An O atom (in MoO2; bonded to Mo, and to Hf of the surface) of the adsorbed product of the step O-H* + O-MoO2Cl* → (O)2MoO2* + HCl (earlier: MoO2Cl2 binds at O-H and loses Cl as HCl) on hydroxylated monoclinic HfO2(001), with 7.6 bridging OH per nm² (coverage 0.95 per nm²) was studied in PBEsol ΔSCF on r2SCAN+rVV10 geometries (remark: its lab check passed, but had no case like this; the product may have lower forms), where its O 1s binding energy (referenced to the vacuum level of the adsorbate-free surface, calibrated to one measured line) equals 535.72 eV and its O 1s binding energy shift relative to the substrate peak equals 0.31 eV. Within r2SCAN+rVV10, the etch step (*O)SiF3 + CH3F(g) → *OCH3 + SiF4(g) (CH3F breaking the last Si-O back bond; once the site has reacted with 2 HF) on amorphous SiO₂ with a surface F coverage of 4.1 nm⁻² (surface Si with pre-reaction bonds to F of 1.56, 1.57 and 1.57 Å and to O of 1.60 Å, of which the 1.60 Å one breaks, lateral cell area 1.45 nm²) (remark: one patch of a glass that a learned potential made; one site of one small amorphous model; the surface is metastable, as it has a lower form) is found to have an out-of-plane dipole change per cell at the transition state (relative to the surface before reaction, positive outwards) of 0.65 e Å and a change in outward dipole moment per cell after the reaction step and removal of any gaseous product, relative to the surface before the step of 0.05 e Å.